First-principles data

Within PBEsol ΔSCF on r²SCAN geometries, a phosphorus-vacancy complex (PGe–VGe) in alpha-germanium (at the measured lattice, charge -3, atom: Ge with 5 Ge at 2.50 to 3.22 Å, 2.0 Å from the defect) (remark: such values missed their lab check; one k-point can split like atoms by about 0.3 eV; less sure, as charge may have moved towards the hole) is found to have a Ge 2p binding energy shift with respect to the pristine bulk of -1.10 eV.